r²SCAN+SOC run on Se2TlY (R-3m) finished: magnitude of the valence-band spin splitting = 0.00 meV, linear spin-splitting coefficient for holes = 0.00 eV Å, SOC-induced conduction-band spin splitting = 0.00 meV, spin-splitting strength α in the conduction band = 0.00 eV Å
r²SCAN+SOC run on CdO7P2Sr (P2_1/c) finished: magnitude of the valence-band spin splitting = 0.00 meV, linear spin-splitting coefficient for holes = 0.00 eV Å, SOC-induced conduction-band spin splitting = 0.00 meV, spin-splitting strength α in the conduction band = 0.00 eV Å
r²SCAN+SOC run on Hg2CdO2(SeO4) (P-1) finished: magnitude of the valence-band spin splitting = 0.00 meV, linear spin-splitting coefficient for holes = 0.00 eV Å, SOC-induced conduction-band spin splitting = 0.00 meV, spin-splitting strength α in the conduction band = 0.00 eV Å
r²SCAN+SOC run on CsMg4AsP2 (P4/mmm) finished: magnitude of the valence-band spin splitting = 0.00 meV, linear spin-splitting coefficient for holes = 0.00 eV Å, SOC-induced conduction-band spin splitting = 0.00 meV, spin-splitting strength α in the conduction band = 0.00 eV Å
r²SCAN+SOC run on O6Rb2Se2Zn (R-3m) finished: magnitude of the valence-band spin splitting = 0.00 meV, linear spin-splitting coefficient for holes = 0.00 eV Å, SOC-induced conduction-band spin splitting = 0.00 meV, spin-splitting strength α in the conduction band = 0.00 eV Å
r²SCAN+SOC run on C30H40S8 (P-1) finished: magnitude of the valence-band spin splitting = 0.00 meV, linear spin-splitting coefficient for holes = 0.00 eV Å, SOC-induced conduction-band spin splitting = 0.00 meV, spin-splitting strength α in the conduction band = 0.00 eV Å
r²SCAN+SOC run on F3O3Tl3W (R3) finished: magnitude of the valence-band spin splitting = 0.00 meV, SOC-induced conduction-band spin splitting = 220 meV
r²SCAN+SOC run on In3SbS6 (P21/m) finished: magnitude of the valence-band spin splitting = 0.00 meV, linear spin-splitting coefficient for holes = 0.00 eV Å, SOC-induced conduction-band spin splitting = 0.00 meV, spin-splitting strength α in the conduction band = 0.00 eV Å
r²SCAN+SOC run on C15H9BrClN2O3Re (P-1) finished: magnitude of the valence-band spin splitting = 0.00 meV, linear spin-splitting coefficient for holes = 0.00 eV Å, SOC-induced conduction-band spin splitting = 0.00 meV, spin-splitting strength α in the conduction band = 0.00 eV Å
r²SCAN+SOC run on CaCl6KLa (P-31c) finished: magnitude of the valence-band spin splitting = 0.00 meV, linear spin-splitting coefficient for holes = 0.00 eV Å, SOC-induced conduction-band spin splitting = 0.00 meV, spin-splitting strength α in the conduction band = 0.00 eV Å
r²SCAN+SOC run on CsF6GaZn (Imma) finished: magnitude of the valence-band spin splitting = 0.00 meV, linear spin-splitting coefficient for holes = 0.00 eV Å, SOC-induced conduction-band spin splitting = 0.00 meV, spin-splitting strength α in the conduction band = 0.00 eV Å
r²SCAN+SOC run on KLi2O4V (I-42m) finished: magnitude of the valence-band spin splitting = 0.00 meV, SOC-induced conduction-band spin splitting = 0.00 meV
r²SCAN+SOC run on F2I2K2Pb (I4/mmm) finished: magnitude of the valence-band spin splitting = 0.00 meV, linear spin-splitting coefficient for holes = 0.00 eV Å, SOC-induced conduction-band spin splitting = 0.00 meV, spin-splitting strength α in the conduction band = 0.00 eV Å
r²SCAN+SOC run on Cl3PS4Sn3 (R3) finished: magnitude of the valence-band spin splitting = 20 meV, linear spin-splitting coefficient for holes = 0.10 eV Å, SOC-induced conduction-band spin splitting = 110 meV
r²SCAN+SOC run on ordered PbZr0.5Ti0.5O3 (R3) finished: magnitude of the valence-band spin splitting = 6 meV, SOC-induced conduction-band spin splitting = 7 meV, spin-splitting strength α in the conduction band = 0.15 eV Å
r²SCAN+SOC run on C8H6N2O (P2_1/c) finished: magnitude of the valence-band spin splitting = 0.00 meV, linear spin-splitting coefficient for holes = 0.00 eV Å, SOC-induced conduction-band spin splitting = 0.00 meV, spin-splitting strength α in the conduction band = 0.00 eV Å
r²SCAN+SOC run on BaCu4S3 (Cmcm) finished: magnitude of the valence-band spin splitting = 0.00 meV, linear spin-splitting coefficient for holes = 0.00 eV Å, SOC-induced conduction-band spin splitting = 0.00 meV, spin-splitting strength α in the conduction band = 0.00 eV Å
r²SCAN+SOC run on Be2MgTe3 (Cc) finished: magnitude of the valence-band spin splitting = 0.00 meV, SOC-induced conduction-band spin splitting = 0.00 meV
r²SCAN+SOC run on BrSbSr4Te2 (I4/mmm) finished: magnitude of the valence-band spin splitting = 0.00 meV, linear spin-splitting coefficient for holes = 0.00 eV Å, SOC-induced conduction-band spin splitting = 0.00 meV, spin-splitting strength α in the conduction band = 0.00 eV Å
r²SCAN+SOC run on Ba2ClInO3 (P4/nmm) finished: magnitude of the valence-band spin splitting = 0.00 meV, linear spin-splitting coefficient for holes = 0.00 eV Å, SOC-induced conduction-band spin splitting = 0.00 meV, spin-splitting strength α in the conduction band = 0.00 eV Å
r²SCAN+SOC run on Rb2S4SrZn2 (C2/m) finished: magnitude of the valence-band spin splitting = 0.00 meV, linear spin-splitting coefficient for holes = 0.00 eV Å, SOC-induced conduction-band spin splitting = 0.00 meV, spin-splitting strength α in the conduction band = 0.00 eV Å
r²SCAN+SOC run on C7H4N3OTl (P-1) finished: magnitude of the valence-band spin splitting = 0.00 meV, linear spin-splitting coefficient for holes = 0.00 eV Å, SOC-induced conduction-band spin splitting = 0.00 meV, spin-splitting strength α in the conduction band = 0.00 eV Å
r²SCAN+SOC run on SiCl2 (silicon dichloride) (C2/c) finished: magnitude of the valence-band spin splitting = 0.00 meV, linear spin-splitting coefficient for holes = 0.00 eV Å, SOC-induced conduction-band spin splitting = 0.00 meV, spin-splitting strength α in the conduction band = 0.00 eV Å
r²SCAN+SOC run on Zn2V2O7 (zinc pyrovanadate) (P-1) finished: magnitude of the valence-band spin splitting = 0.00 meV, linear spin-splitting coefficient for holes = 0.00 eV Å, SOC-induced conduction-band spin splitting = 0.00 meV, spin-splitting strength α in the conduction band = 0.00 eV Å
r²SCAN+SOC run on AuCsIRb (R3m) finished: magnitude of the valence-band spin splitting = 44 meV, SOC-induced conduction-band spin splitting = 0.00 meV
r²SCAN+SOC run on Cs2O12PtU3 (R-3m) finished: magnitude of the valence-band spin splitting = 0.00 meV, linear spin-splitting coefficient for holes = 0.00 eV Å, SOC-induced conduction-band spin splitting = 0.00 meV, spin-splitting strength α in the conduction band = 0.00 eV Å
r²SCAN+SOC run on S6SrTa2 (C2/m) finished: magnitude of the valence-band spin splitting = 0.00 meV, linear spin-splitting coefficient for holes = 0.00 eV Å, SOC-induced conduction-band spin splitting = 0.00 meV, spin-splitting strength α in the conduction band = 0.00 eV Å
r²SCAN+SOC run on AgBr8Cs3Mg2 (P-3m1) finished: magnitude of the valence-band spin splitting = 0.00 meV, linear spin-splitting coefficient for holes = 0.00 eV Å, SOC-induced conduction-band spin splitting = 0.00 meV, spin-splitting strength α in the conduction band = 0.00 eV Å
r²SCAN+SOC run on MoO6SeSr (P-1) finished: magnitude of the valence-band spin splitting = 0.00 meV, linear spin-splitting coefficient for holes = 0.00 eV Å, SOC-induced conduction-band spin splitting = 0.00 meV, spin-splitting strength α in the conduction band = 0.00 eV Å
r²SCAN+SOC run on CaO5Sn2 (P-1) finished: magnitude of the valence-band spin splitting = 0.00 meV, linear spin-splitting coefficient for holes = 0.00 eV Å, SOC-induced conduction-band spin splitting = 0.00 meV, spin-splitting strength α in the conduction band = 0.00 eV Å
r²SCAN+SOC run on Ga2Se2S (I41md) finished: magnitude of the valence-band spin splitting = 0.00 meV, SOC-induced conduction-band spin splitting = 0.00 meV, spin-splitting strength α in the conduction band = 0.19 eV Å
r²SCAN+SOC run on Cu2In2S5Zn (Cm) finished: magnitude of the valence-band spin splitting = 0.00 meV, linear spin-splitting coefficient for holes = 0.06 eV Å, SOC-induced conduction-band spin splitting = 0.00 meV, spin-splitting strength α in the conduction band = 0.10 eV Å